Calculated properties

1. Mn2Co4GaPb (R-3m, no. 166): GGA-PBE (remark: doubtful: it includes the strain energy of another functional's geometry) E_form 0.03 eV/atom
2. CsLuTi2O6 (P4/mmm, no. 123): GGA-PBE E_form -2.81 eV/atom
3. Pb2TiRuO6 (P4/mmm, no. 123): GGA-PBEsol E_form -1.69 eV/atom
4. ordered SnS0.75SeTe0.25 (P3m1, no. 156): DFT-LDA (remark: doubtful: it includes the strain energy of another functional's geometry) E_form -0.15 eV/atom